Simulation summary

When tetragonal AlInTe4Zn (I-4, #82) is calculated with first-order quasi-harmonic phonons in HSE06 (with r2SCAN's k-mesh correction), the fraction of the positive expansion contribution compensated by NTE modes (mode Grüneisen parameter γi < 0) at room temperature, calculated with HSE06 is 2 %. We ran first-order quasi-harmonic phonons in HSE06 (with r2SCAN's k-mesh correction) on rhombohedral AlInO6Zn3 (R3m, #160) and found that its fraction of the positive expansion contribution compensated by NTE modes (mode Grüneisen parameter γi < 0) at room temperature, calculated with HSE06 is 7 %. When ZnAlSbTe (R3m) is calculated with first-order quasi-harmonic phonons in HSE06 (with r2SCAN's k-mesh correction), the fraction of the positive expansion contribution compensated by NTE modes (mode Grüneisen parameter γi < 0) at room temperature, calculated with HSE06 is 17 %. When tetragonal AlCuTe4Zn2 (I-42m, #121) is calculated with first-order quasi-harmonic phonons in HSE06 (with r2SCAN's k-mesh correction), the fraction of the positive expansion contribution compensated by NTE modes (mode Grüneisen parameter γi < 0) at room temperature, calculated with HSE06 is 10 %. When KAlTe2 (I4/mcm) is calculated with first-order quasi-harmonic phonons in HSE06 (with r2SCAN's k-mesh correction), the fraction of the positive expansion contribution compensated by NTE modes (mode Grüneisen parameter γi < 0) at room temperature, calculated with HSE06 is 0.00 %.